r²SCAN predicts that orthorhombic Er2AlSi2 in Immm has a smallest silicon–silicon separation d_min of 2.38 angstrom, an Al–Si nearest-neighbor distance of 2.60 angstrom and an Er–Si nearest-neighbor distance of 2.96 angstrom.